First-principles data

Q: What does r2SCAN+rVV10 give for C₁₆H₁₄Cl₂N₂ (#2)?
A: The energy separation between the two highest valence bands is 0.00 eV.

Task: estimate the r2SCAN+rVV10 result for C₅H₈N₂O (#2).
Answer: per-atom electron population of the occupied N(2p) states 3.8 and nitrogen 2p band centre (filled states only, valence band top at zero) -3.79 eV

Task: estimate the r2SCAN+rVV10 result for RaAl₂Br₈ (radium aluminum bromide) (#13).
Answer: ⟨q_Bader⟩(Ra) 1.63 e, ⟨q_Bader⟩(Al) 2.36 e and ⟨q_Bader⟩(Br) -0.79 e

Task: estimate the r2SCAN result for CePtSi2 (Cmcm).
Answer: 450 nm reflectance 46 %, 550 nm reflectance 49 %, 633 nm reflectance 50 % and 650 nm reflectance 50 %